Calculated properties

With AM05, we obtain for InGa2AlSb3As (P1) (remark: doubtful: it includes the strain energy of another functional's geometry) an In3AlSb3As–Ga3AlSb3As mixing energy (Cm endmembers as reference) of 5.084 meV/atom.

With PBEsol+D3, we obtain for In2GaAlSb3As (P1) (remark: doubtful: it includes the strain energy of another functional's geometry) an In3AlSb3As–Ga3AlSb3As mixing energy (Cm endmembers as reference) of 0.698 meV/atom.